DFT results

When orthorhombic TaNi₃(001)/SnSe(010) (Cmcm) is calculated with r2SCAN+rVV10, the shortest interatomic distance across the interface is 2.40 Å and the interfacial dipole is 1.00 eV.
When R-3c LaCuO3(01-12) on P4/nmm WO3(001) is calculated with r2SCAN+rVV10 (remark: this method failed a lab check: work of separation), the ideal work of separation is 0.83 J/m^2.